DFT results

According to r²SCAN+rVV10, calcite CCaO3 [R-3c] has a bulk modulus B_0 of 87 GPa. In the lab, it shows a bulk modulus of 69 GPa (calcite, 298 K). At the r2SCAN level, CNTi2 [R-3m] shows a bulk modulus B_0 of 281 GPa. According to r2SCAN, AlCOSc [P63mc] has a bulk modulus B_0 of 185 GPa. At the r2SCAN level, BFeW [Pnma] shows a bulk modulus B_0 of 287 GPa. At the r2SCAN level, LiPd2Pt [Cmmm] shows a bulk modulus B_0 of 163 GPa. According to r2SCAN, Sc6Os7Al16 [Fm-3m] has a bulk modulus B_0 of 152 GPa. According to r2SCAN, BaNi2Si2 [Cmcm] has a bulk modulus B_0 of 70 GPa. According to r²SCAN+rVV10, Pd3Te2 [Cmcm] has a bulk modulus B_0 of 122 GPa. According to r2SCAN, AcNi5Si3 [Cmcm] has a bulk modulus B_0 of 155 GPa. According to r2SCAN, LiTiAl6 [Fm-3m] has a bulk modulus B_0 of 95 GPa. At the r2SCAN level, Ni2PdSi [Cmcm] shows a bulk modulus B_0 of 201 GPa. According to r2SCAN, L12 Al3Mg has a bulk modulus B_0 of 75 GPa. At the PBEsol level, Sc6Fe2Pb [Immm] shows a bulk modulus B_0 of 77 GPa. At the r²SCAN+rVV10 level, La2O2Se [P-3m1] shows a bulk modulus B_0 of 101 GPa. At the r2SCAN level, Ca2O8Pd3 [R-3m] shows a bulk modulus B_0 of 129 GPa. At the r2SCAN level, Fe3Ga2Mn3 [P-4m2] shows a bulk modulus B_0 of 112 GPa. At the r2SCAN level, alpha-Ga4GeO8 shows a bulk modulus B_0 of 176 GPa. At the r²SCAN+rVV10 level, Ga2InN3 [Cm] shows a bulk modulus B_0 of 175 GPa. At the r2SCAN level, As3Cd2Ge2N [C2] shows a bulk modulus B_0 of 74 GPa. At the r2SCAN level, chalcopyrite As2GeZn shows a bulk modulus B_0 of 70 GPa. At the r2SCAN level, La2O2Te [I4/mmm] shows a bulk modulus B_0 of 72 GPa. According to r2SCAN, gamma-TiAl [P4/mmm] has a bulk modulus B_0 of 114 GPa. In the lab, TiAl (γ, P4/mmm) shows a bulk modulus of 110 GPa (298 K). According to r2SCAN, MnAl3 [P63/mmc] has a bulk modulus B_0 of 94 GPa. According to r²SCAN+rVV10, AlGeTe3 [R-3] has a bulk modulus B_0 of 29 GPa. According to r²SCAN+rVV10, Sc3SiTe2 [C2/m] has a bulk modulus B_0 of 72 GPa. According to r2SCAN, Li2CuSn [F-43m] has a bulk modulus B_0 of 58 GPa. According to r2SCAN, CN2Y6 [C2/m] has a bulk modulus B_0 of 76 GPa. According to r2SCAN, MgSe4Zn3 [I-42m] has a bulk modulus B_0 of 61 GPa. At the r2SCAN level, SZr2 [P63/mmc] shows a bulk modulus B_0 of 125 GPa. At the r2SCAN level, Zr3N [R-3c] shows a bulk modulus B_0 of 140 GPa. According to r2SCAN, Cu2GaBSe4 [I-4] has a bulk modulus B_0 of 81 GPa. According to r2SCAN, GeNi6Si [P4/mmm] has a bulk modulus B_0 of 227 GPa.